{"formula": "BaMoO₆P", "sg": "P312", "xc": "HSE", "remark": "doubtful: it includes the strain energy of another functional's geometry", "ΔH_f [eV per atom]": -2.35}
{"formula": "Al₃Fe₂Si", "sg": "Fd3̄m", "xc": "GGA-PBEsol", "ΔH_f [eV per atom]": -0.46}